Simulation summary

r2SCAN+rVV10 predicts that Cs<sub>2</sub>GdScS<sub>4</sub> (P-3m1) has a theoretical minimum direct band gap of 2.23 eV.
HSE06 hybrid DFT predicts that LaPtI (P-3m1) has a theoretical minimum direct band gap of 1.51 eV, a theoretical E<sub>g</sub> (with SOC) of 1.25 eV and a theoretical minimum direct band gap with spin-orbit coupling of 1.42 eV.
HSE06 hybrid DFT predicts that Cs<sub>2</sub>Na<sub>2</sub>CeS<sub>4</sub> (C2/m) has a theoretical minimum direct band gap of 2.29 eV, a theoretical E<sub>g</sub> (with SOC) of 1.98 eV and a theoretical minimum direct band gap with spin-orbit coupling of 2.19 eV.
HSE06 hybrid DFT predicts that CsRbCdH<sub>4</sub> (Cmcm) has a theoretical minimum direct band gap of 4.35 eV and a theoretical E<sub>g</sub> (with SOC) of 4.16 eV.